{"formula": "rutile titanium dioxide", "sg": "P42/mnm, No. 136", "case": "F incorporated on the O sublattice, charge 0, spin 1/2, about Cs symmetry, nucleus: Ti with 6 O at 1.91 to 2.03 Å, 3.54 Å from the atom with the most spin", "xc": "DD-PBE0 on HSE06 geometries", "local spin population from Voronoi analysis [electrons]": 0.023}
{"formula": "amorphous In-Ga-Zn oxide (In:Ga:Zn = 4:1:1)", "case": "metal with a share of the trapped electrons at interstitial H (charge -1; with two electrons trapped on metals)", "xc": "LAK ΔSCF on r²SCAN geometries", "remark": "not checked against measurements; a learned potential made the glass; some sites may ionize in a larger cell; some sites aren't minima in HSE06; most sites include a lasting rearrangement of the glass; most sites are probably less stable than at charge +1", "In 3d ΔBE spread (1σ over the 23 selected sites that are In) [eV]": 0.22}
{"formula": "a-InGaZnO (In:Ga:Zn = 2:2:1)", "case": "O atom (bonded to 2 In and 1 Ga; 3.69 Å from the defect) at interstitial H (charge -1; as H on metal; nearest metals Ga at 1.6 Å, In at 2.5 Å, Zn at 3.3 Å, Zn at 3.3 Å and In at 3.3 Å)", "xc": "r2SCAN", "remark": "not checked against measurements; a learned potential made the glass; usually not the lowest form at this charge; without the cell's charged background, about 0.2 eV higher per unit of positive charge; with the core hole its sign may differ", "initial-state contribution to the O 1s binding energy shift from the average over O atoms in the defect-free film [eV]": -0.60, "initial-state chemical shift of the O 1s XPS binding energy from the same atom's defect-free value [eV]": 0.02}
{"formula": "a-InGaZnO (In:Ga:Zn = 1:1:2)", "case": "Zn atom (bonded to 3 O; to 4 O without the defect; 1.74 Å from the defect) at an O vacancy (charge 0; the missing O was bonded to 1 Ga and 3 Zn; nearest metals Ga at 1.4 Å, Zn at 1.7 Å, Zn at 2.0 Å, Zn at 2.2 Å and In at 2.9 Å)", "xc": "HSE06 on r²SCAN geometries", "remark": "such values missed their lab check; a learned potential made the glass", "⁶⁷Zn NQCC (C_Q) [MHz]": 6.3}
{"formula": "Ru(0001) (clean surface)", "case": "HfCl4 adsorbed on a full inhibitor layer of pyridine (bound by pyridine → pyridine*; 2.5 per nm²), in-plane cell area 1.57 nm²", "xc": "r²SCAN+rVV10", "remark": "the inhibitors move aside, over an unknown barrier", "shortest Cl–Ru distance between the molecule and the surface (Cl in the molecule, Ru in the surface) [Å]": 2.43, "shortest Hf–Ru distance between the molecule and the surface (Hf in the molecule, Ru in the surface) [Å]": 2.86, "closest Hf···N contact, Hf of the molecule to N of an inhibitor [Å]": 2.20, "elevation of the precursor's Hf above the highest non-hydrogen atom of the undisturbed layer [Å]": 0.5, "net Bader charge of the adsorbed molecule [e]": -0.27}
{"formula": "gallium arsenide", "sg": "F-43m, No. 216", "case": "As-site C at the 90° Ga-core Shockley partial, Burgers vector 1/6⟨112⟩, line along ⟨110⟩, glide plane (111), core structure: glide set, with the double-period reconstruction, one defect per 16.0 Å of line", "xc": "r2SCAN", "remark": "this method missed its lab check in Si; the core shifts or is rebuilt, so it depends on the defects' spacing; includes the potential of a charged line, which depends on the cell", "binding energy to the dislocation (positive = attractive) for a mid-gap Fermi level, charge state +1 at the core and -1 in the bulk [eV]": 0.29, "E_b to the dislocation (q = -1, E_b > 0 attractive) [eV]": 0.00}
{"formula": "a Si dangling bond (backed by three Si) near the interface of Si2N2O on Si(001)", "case": "1.0 Å into the Si from interface 2, total charge 0, reaction: Si-H + H2O → Si-OH + H2", "xc": "r2SCAN", "remark": "one path at one site in one model; the bonds that change differ from those named; not checked against measurements", "forward reaction barrier [eV]": 1.27, "reverse reaction barrier [eV]": 1.23, "reaction energy, ΔE [eV]": 0.04}
{"formula": "YAuSn", "sg": "P63mc, No. 186", "case": "relaxed using the r2SCAN functional", "xc": "HSE06", "mean Fermi velocity v_F [×10⁵ m/s]": 6.33}
{"formula": "CHNH2 adsorbed on the Al/Sc termination of Al3Sc(111)", "xc": "rev-vdW-DF2", "net charge of the adsorbed species by Bader analysis [e]": -1.34, "ΔWF on adsorption, 1.16 nm² per adsorbate [eV]": -0.57, "highest adsorbate normal-mode frequency (harmonic approximation) [cm⁻¹]": 3427}
{"formula": "adsorbed CF2O on Rh(211)", "xc": "detailed balance with unit sticking on optB88-vdW//rev-vdW-DF2", "remark": "the same calculation in rev-vdW-DF2 missed its lab check on binding energies; some starts fell apart, so it may be short-lived", "log10 k_des(200 °C) in s⁻¹": 7.9, "log10 k_des(300 °C) in s⁻¹": 9.5, "log10 k_des(400 °C) in s⁻¹": 10.6}
{"formula": "one Br-for-Si substitution 4.5 Å deep in IrSi(011) with Si termination", "case": "b < a < c setting", "xc": "r²SCAN+rVV10 on rescaled rev-vdW-DF2 geometries", "remark": "the same calculation in rev-vdW-DF2 missed its lab check on pure metals; a whole plane shifted sideways, so it may depend on the slab's size", "substitutional formation energy E_f (μ_Br from gaseous HBr minus 1/2 H2, μ_Si from bulk solid Si) [eV]": 4.17}
{"formula": "silylated SiO2 (α-cristobalite, (101) face) with 2.4 –OSi(CH₃)₃ and 2.4 residual OH per nm²", "case": "surface Si atom (bonded to 4 O; 4.9 Å below the surface's top heavy atom; one of 4 alike)", "xc": "HSE06 ΔSCF on r²SCAN+rVV10 geometries", "remark": "its lab check passed, but had no case like this; one of several forms of this termination", "Si 2p3/2 binding energy (referenced to the vacuum level, calibrated to one measured line) [eV]": 107.89, "XPS chemical shift of Si 2p3/2 from the substrate component [eV]": 0.02}
{"formula": "non-crystalline InGaZnO4 formed by cooling at 270 kelvin per picosecond", "case": "In atom (bonded to 6 O; 2.37 Å from the defect) at an O vacancy (charge +2; the missing O was bonded to 3 In and 1 Zn; nearest metals In at 1.8 Å, Zn at 2.2 Å, In at 2.4 Å, In at 2.6 Å and Zn at 3.3 Å)", "xc": "HSE06 on r²SCAN geometries", "remark": "such values missed their lab check, which had only other elements; a learned potential made the glass; includes a lasting rearrangement of the glass", "indium-115 quadrupolar coupling C_Q [MHz]": 321}
{"formula": "amorphous Al2O3 bearing 7.2 OH groups per square nanometer", "case": "intact adsorbed Si2Cl6, at a coverage of 0.90/nm²", "xc": "r²SCAN on r²SCAN+rVV10 geometries", "remark": "one small patch, and a learned potential made the glass; the surface is metastable, as it has a lower form; a bond of the surface opens", "vacuum level (VL) shift due to the adsorbate, referenced to the adsorbate-free surface [eV]": 0.85}
{"formula": "Fe_W–H_ad defect pair in a free-standing trigonal-prismatic (2H) WSe2 monolayer", "xc": "HSE06", "remark": "the same atoms are lower as another defect; such sites, shapes and spins missed their lab check", "net Bader charge of Fe in the -1 charge state [e]": 0.99, "shortest H–Se interatomic distance at charge -1 [Å]": 1.49, "height of the H atom above the outermost atomic plane (q = -1) [Å]": 1.15, "net Bader charge of H in the -1 charge state [e]": -0.09, "N_↑ − N_↓ (q = -2) [μB]": 5, "shortest Fe–Se interatomic distance at charge -2 [Å]": 2.47}
{"formula": "gaseous C2F4", "case": "name: tetrafluoroethylene", "xc": "binary-encounter-Bethe (BEB) theory on Hartree-Fock orbitals with an ωB97M-V threshold", "remark": "not checked against measurements", "total EI cross section (12 eV) [Å²]": 0.141, "total EI cross section (15 eV) [Å²]": 0.393, "total EI cross section (20 eV) [Å²]": 0.802, "total EI cross section (30 eV) [Å²]": 2.57, "total EI cross section (50 eV) [Å²]": 4.94, "total EI cross section (70 eV) [Å²]": 6.03}
{"formula": "polar orthorhombic (Pca21) ZrO2", "case": "(001) film at +2% biaxial strain, uniform polarization reversal with oxygen crossing the cation planes, through Pbcm", "xc": "HSE06 on r²SCAN+rVV10 geometries", "computed E_gap (at the transition state) [eV]": 5.10}
{"formula": "slab model of the orthorhombic Pca21 HfO2 (001) surface (free-standing, 6 cation layers)", "case": "polar axis c, in-plane lattice relaxed, with areas as cut, with 1 × (OH⁻ added on the positive face and H⁺ added on the negative face) per 26 Å² cell", "xc": "HSE06 on r²SCAN+rVV10 geometries", "remark": "not checked against measurements; sensitive to the arrangement of H", "vacuum level difference between the polar faces (positive minus negative) [eV]": 0.19}
{"formula": "initially bare NiAl(110), after adsorbing 26.0 H per nm²", "case": "0.92 nm² cell", "xc": "r²SCAN+rVV10", "remark": "a rebuilt layer, which a real surface needn't reach", "mean QTAIM (Bader) atomic charge in the starting surface, surface Al subsequently bonded to 2 added H [e]": 1.51, "avg. Bader partial charge, surface Al carrying 2 added H, after modification [e]": 2.12, "d_bb(Al–Ni), mean over intact back bonds, before modification, surface Al bonded to 2 added H [Å]": 2.510, "mean Al–Ni back-bond length after modification, intact back bonds of surface Al bonded to 2 added H [Å]": 2.466}
{"formula": "face-centered cubic Cu(111) with one adsorbed Cl atom in each surface cell", "case": "A = 89 Å² per surface cell", "xc": "LAK + Boltzmann transport", "remark": "the same calculation in r2SCAN missed its lab check", "non-specularity 1 − p of electron scattering (0 if specular)": 0.334, "dρ/d(1/t) per surface in the thick-film limit [μΩ cm nm]": 3.92, "effective diffuse-scattering area per defect [Å²]": 11.6, "Δ(ρd) at 1 defect/nm², relative to the clean surface [μΩ cm nm]": 1.36}
{"formula": "cubic gallium antimonide", "case": "interstitial O, most stable configuration on the diffusion path", "xc": "HSE06", "remark": "not checked against measurements", "relaxation volume in charge state 0 [Å3]": 15.1}
{"formula": "gaseous SnH2Et2⁺", "case": "doublet, cation of: diethyldihydridotin", "xc": "ωB97X-D3(BJ)", "∠H–Sn–H [deg]": 116}
{"formula": "α-gallium nitride", "case": "Ga-on-N antisite defect, in the q = -2 charge state", "xc": "r2SCAN", "remark": "such values missed their lab check", "initial-state ΔE_B(N 1s) w.r.t. perfect crystal (avg. of 5 atoms at r = 3.3 Å from defect center, lower-valued of 2 site types at this r) [eV]": -0.96, "initial-state N 1s core-level binding energy shift relative to the pristine crystal, averaged over 5 atoms at 3.3 Å from the defect center (higher value of 2 inequivalent site types at that distance) [eV]": -0.91}
{"formula": "reaction Al(Me-amd)* → Al* + Me-amd* on Al/Co-terminated CoAl(110)", "case": "Me-amd: N,N'-dimethylacetamidinate", "xc": "optB88-vdW//rev-vdW-DF2", "remark": "the same calculation in rev-vdW-DF2 missed its lab check; a much lower path may exist; DFT didn't follow the whole path", "forward activation barrier from the adsorbed reactant [eV]": 1.42}
{"formula": "substitutional P at a Si dangling-bond site back-bonded to three N atoms near the SiO2/Si3N4 interface", "case": "6.8 Å into the a-Si3N4 from interface 1", "xc": "r2SCAN", "remark": "one site in one model; a metastable level in HSE06; the same calculation in HSE06 missed its lab check", "+2/+1 trap level above the valence band edge of amorphous Si3N4 [eV]": 1.31, "-1/-2 trap level above the valence band edge of amorphous Si3N4 [eV]": 2.41}
{"formula": "bare (001) surface of C54-TiSi2", "case": "C atom (bonded to H, C and N) of intact adsorbed pyridine, at a coverage of 0.64/nm²", "xc": "r²SCAN ΔSCF on r²SCAN+rVV10 geometries", "remark": "not checked against measurements; the thin slab distorts; the surface is metastable, as it has a lower form", "core-level C 1s binding-energy shift (relative to C bonded to H, N and C in gaseous pyridine, after adding the adsorbate-free surface's work function) [eV]": -2.75, "initial-state part of the C 1s shift (relative to C bonded to H, N and C in gaseous pyridine, after adding the adsorbate-free surface's work function) [eV]": 0.63, "final-state (screening) part of the C 1s shift (relative to C bonded to H, N and C in gaseous pyridine, after adding the adsorbate-free surface's work function) [eV]": -3.38}
{"formula": "formation of TaI4 and CH3I from TaI5 and CH3 via gas-phase abstraction", "xc": "PW6B95-D3(BJ)//ωB97X-D3(BJ)", "remark": "the same calculation in ωB97M-V missed its lab check on activation energies; strong spin-orbit coupling is left out", "Δ‡H at 298 K (doublet PES, referenced to separated reactants) [kJ/mol]": -3.3}
{"formula": "initially unpassivated aluminum (110) surface with chlorine adsorbed to an areal density of 8.9 atoms/nm²", "case": "0.90 nm² slab cell", "xc": "r²SCAN+rVV10", "remark": "a rebuilt layer, which a real surface needn't reach", "q_Cl from Bader charge analysis, averaged over added Cl with 1 Al in the first coordination shell [e]": -0.82, "average Cl–Al bond length of added Cl bonded to 1 Al [Å]": 2.103}
{"formula": "HF-modified H-Si(111) (originally one H on each top Si, 5.2 HF/nm² added)", "case": "recoil ejection of SiF3 from the surface, recoil group: whole SiF3, direction: outward normal, surface attachment: 1 Si-Si bond, depth of group's Si below highest atom: 1.13 Å, cell: 1.15 nm², temperature: 0 K", "xc": "RPBE on r²SCAN geometries", "remark": "the same calculation in r2SCAN missed its lab check on differences between elements' cohesive energies", "unrelaxed binding energy of SiF3 (cost of removal as a neutral unit, all atoms fixed) [eV]": 3.00}
{"formula": "SrAu3In3", "sg": "Pmmn, No. 59", "case": "r2SCAN-relaxed structure, a < b < c", "xc": "LAK", "ballistic-limit conductance per cross-sectional area, current crossing the (111) plane [×10¹⁵ S/m²]": 0.442}
{"formula": "gas-phase dissociation of the loosely bound CF3OH⁻ complex into CF3O⁻ and H", "case": "parent molecule: trifluoromethanol", "xc": "ωB97M-V//ωB97X-D3(BJ)", "remark": "not checked against measurements", "0 K dissociation energy [eV]": 1.16}
{"formula": "a-InGaZnO (In:Ga:Zn = 1:1:4)", "case": "Zn atom (neighbours O at 1.91, 1.98 and 2.06 Å; nearest metal Zn at 2.86 Å; 1.83 Å from the defect) with the most spin in its sphere at an O vacancy (charge +1; the missing O was bonded to 4 Zn; nearest metals Zn at 1.8 Å, Zn at 1.9 Å, Zn at 2.0 Å, Zn at 2.3 Å and Ga at 3.5 Å)", "xc": "LAK on r²SCAN geometries", "remark": "a learned potential made the glass; this form is never the stable one in HSE06", "site-projected s spin magnetisation (PAW sphere) [electrons]": 0.051, "α minus β p-electron population in the atom's PAW sphere [electrons]": 0.057, "spin-up minus spin-down d occupation in the atom's PAW sphere [electrons]": 0.000}